{"compound": "Ag3O2Zn", "space_group": "P-3m1, no. 164", "method": "DFT-r2SCAN", "remark": "the magnetic order is undecided", "maximum local magnetic moment [Bohr magnetons]": 0.09, "μ_0M_s [T]": 0.03, "abs(P(EF)) [%]": 58}